DFT results

r2SCANh gives Cs3KLi2Sb2 (Pm) (remark: doubtful: it includes the strain energy of another functional's geometry) a K$_2$LiSb–Cs$_2$LiSb mixing energy (Cmcm endmembers as reference) of 10.06 meV atom⁻¹.